First-principles data

- Si(100)-(2×1), with one H on each dimer atom, carrying the product of Si-H* + Ru(C6H6)(chd) → Si-Ru(C6H6)(chd·H)*, reaction Ru(C6H6)(chd·H)* + H2 → Ru(chd·H)(H2)* + C6H6 (with the co-reactant's H-H bond parted), simulation cell cross-section 1.18 nm²: r2SCAN+rVV10 (remark: not checked against measurements) overall reaction energy, separated reactants to separated products -0.30 eV
- ruthenium (0001) surface with an ordered (2×2) oxygen adlayer in hcp hollows at 1/4 monolayer coverage, reaction Hf(MeCp)2Me(OMe) → Hf(MeCp)2Me* + OMe* (Hf(MeCp)2Me(OMe) = methoxo(methyl)bis(methylcyclopentadienyl)hafnium), simulation cell cross-section 1.01 nm²: RPBE//r2SCAN+rVV10 (remark: not checked against measurements) reaction energy with the products still adsorbed, referenced to the separated reactants 1.46 eV
- amorphous HfO2 with 6.7 F per nm², reaction Mo(CO)6 → Mo(CO)5* + CO, 1.19 nm² cell: HSE06-D3(BJ)//r2SCAN+rVV10 (remark: not checked against measurements; one patch of a glass that a learned potential made; the slab has a lower form) reaction energy with the products still adsorbed, referenced to the separated reactants 0.07 eV, overall reaction energy, separated reactants to separated products 0.44 eV, reaction energy from the separated reactants to the separated products, with the surface annealed 0.23 eV, energy required to desorb the gaseous product 0.37 eV
- H-capped germanium (100)-(2×1) surface, one H on each atom of the dimers, reaction HfCl4 → HfCl3* + Cl*, simulation cell cross-section 1.28 nm²: r2SCAN+rVV10 (remark: not checked against measurements) reaction energy with the products still adsorbed, referenced to the separated reactants 0.70 eV
- β-Si3N4(0001) with 6.0 OH and 6.0 NH per nm², carrying the product of O-H* + RuCpEt(CO)2 → O-Ru(C5H5)(CO)2* + C2H6, reaction Ru(C5H5)(CO)2* + H2 → RuH(C5H5)(CO)2* + H* (with that H on an atom that held the fragment), 1.50 nm² cell: rev-vdW-DF2//r2SCAN+rVV10 (remark: not checked against measurements; a product has no bond to the surface, and might desorb; other bonds change too; the slab has a lower form) ΔEr for forming the adsorbed products from the non-interacting reactants, with the surface annealed -0.59 eV
- model native oxide of W: a-WO3, 4.1 OH nm⁻², reaction C4H10O3P* + H* → C4H10 + HO3P* at a full inhibitor layer of butylphosphonic acid (bound by BuPO3H2 + OH* → PC4H10O3* + H2O; 1.4 per nm²), simulation cell cross-section 1.46 nm²: r2SCAN+rVV10 (remark: this method missed its lab check on layers' densities and losses; one patch of a glass that a learned potential made; other bonds change too) energy of reaction to the adsorbed products 0.73 eV, ΔEr (gaseous product desorbed) 1.13 eV, energy required to desorb the gaseous product 0.39 eV
- TiN(100) (clean surface), reaction Ru(tmm)(CO)3 → Ru(tmm)(CO)2* + CO* (Ru(tmm)(CO)3 = tricarbonyl(trimethylenemethane)ruthenium) at a full inhibitor layer of diethyl sulfide (bound by Et2S → C2H5S* + C2H5*; 2.2 per nm²), simulation cell cross-section 1.78 nm²: rev-vdW-DF2//r2SCAN+rVV10 (remark: not checked against measurements; other bonds change too) reaction energy with the products still adsorbed, referenced to the separated reactants 0.19 eV
- bare W(110), reaction MoCl5 → MoCl4* + Cl* at a full inhibitor layer of acetone (bound by acetone → C3H5O* + ½ H2; 4.7 per nm²), 1.48 nm² cell: r2SCAN+rVV10 (remark: not checked against measurements; a product has no bond to the surface, and might desorb; the inhibitors move aside, over an unknown barrier) reaction energy with the products still adsorbed, referenced to the separated reactants -1.76 eV
- wurtzite CoO(0001) with 5.7 bridging OH per nm² (a model of cobalt's native oxide), reaction Mo(PhEt)2 → Mo(PhEt)* + PhEt (Mo(PhEt)2 = bis(ethylbenzene)molybdenum), 1.40 nm² cell: HSE06-D3(BJ)//r2SCAN+rVV10 (remark: not checked against measurements) reaction energy with the products still adsorbed, referenced to the separated reactants -0.62 eV, overall reaction energy, separated reactants to separated products 0.22 eV, energy required to desorb the gaseous product 0.84 eV
- clean (111) surface of iridium, reaction Ru(EtCp)2 → Ru(EtCp)* + EtCp* (Ru(EtCp)2 = bis(ethylcyclopentadienyl)ruthenium) at a full inhibitor layer of (dimethylamino)trimethylsilane (bound by SiMe3(NMe2) → SiC5H14N* + ½ H2; 1.9 per nm²), less one molecule per cell,, simulation cell cross-section 1.59 nm²: optB88-vdW//r2SCAN+rVV10 (remark: not checked against measurements) reaction energy with the products still adsorbed, referenced to the separated reactants -1.61 eV
- amorphous SiO2 with 4.1 OH per nm², reaction O-[C3H9Si]* + Si(NCO)4 → O-Si(NCO)3* + [C3H9Si]NCO at a full inhibitor layer of (dimethylamino)trimethylsilane (bound by SiMe3(NMe2) + H* → SiC3H9* + C2H7N; 2.8 per nm²), 1.45 nm² cell: r2SCAN+rVV10 (remark: not checked against measurements; one patch of a glass that a learned potential made; the slab has a lower form) reaction energy with the products still adsorbed, referenced to the separated reactants -0.73 eV
- clean (110) surface of molybdenum, reaction Ta(NtBu)(NMe2)3 → C10H26N4Ta* + H* (by C-H scission; Ta(NtBu)(NMe2)3 = (tert-butylimido)tris(dimethylamido)tantalum) at a full inhibitor layer of aniline (bound by aniline → C6H6N* + ½ H2; 2.6 per nm²), simulation cell cross-section 1.54 nm²: rev-vdW-DF2//r2SCAN+rVV10 (remark: not checked against measurements; other bonds change too) reaction energy with the products still adsorbed, referenced to the separated reactants -0.71 eV
- La2O3(0001) (hexagonal, hydroxylated, 10.0 OH/nm²), reaction MoO2Cl2 → MoO2Cl* + Cl* at a full inhibitor layer of butanethiol (bound by BuSH + OH* → C4H9S* + H2O; 5.8 per nm²), simulation cell cross-section 1.20 nm²: rev-vdW-DF2//r2SCAN+rVV10 (remark: not checked against measurements; includes a rearrangement of the surface; other bonds change too; the slab has a lower form; the surface has many forms, and lower ones may exist) reaction energy with the products still adsorbed, referenced to the separated reactants 1.21 eV
- hydroxylated (0001) surface of wurtzite ZnO with 5.6 bridging OH groups per nm², reaction O-[C3H9Si]* + Hf(NMe2)4 → O-Hf(NMe2)3* + [C3H9Si]NMe2 (Hf(NMe2)4 = tetrakis(dimethylamido)hafnium) at a full inhibitor layer of (dimethylamino)trimethylsilane (bound by SiMe3(NMe2) + H* → SiC3H9* + C2H7N; 2.8 per nm²), less one molecule per cell,, simulation cell cross-section 1.44 nm²: HSE06-D3(BJ)//r2SCAN+rVV10 (remark: not checked against measurements; the polar slab has an unscreened field) reaction energy with the products still adsorbed, referenced to the separated reactants -0.52 eV, overall reaction energy, separated reactants to separated products -1.31 eV
- clean (110) surface of copper, reaction [C5H14NSi]* + HfCl4 → Cl* + [C5H14NSi]HfCl3* at a full inhibitor layer of (dimethylamino)trimethylsilane (bound by SiMe3(NMe2) → SiC5H14N* + ½ H2; 1.9 per nm²), simulation cell cross-section 1.08 nm²: optB88-vdW//r2SCAN+rVV10 (remark: not checked against measurements) reaction energy with the products still adsorbed, referenced to the separated reactants -1.08 eV
- bare Co(0001), reaction [C5H14NSi]* + CoCp(CO)2 → C5H5* + [C5H14NSi]Co(CO)2* (CoCp(CO)2 = dicarbonyl(cyclopentadienyl)cobalt) at a full inhibitor layer of (dimethylamino)trimethylsilane (bound by SiMe3(NMe2) → SiC5H14N* + ½ H2; 2.0 per nm²), less one molecule per cell,, 1.47 nm² cell: r2SCAN+rVV10 (remark: not checked against measurements) reaction energy with the products still adsorbed, referenced to the separated reactants -2.12 eV